Computed values

Formula & Symmetry & Theory & Result \\
\hline
Hf2Pd3Zn & P-3m1 & r2SCAN & volume 17 Å^3/atom \\
LiPbInO4 & Imma & HSE06 & net magnetization 0.0 μ_B/atom \\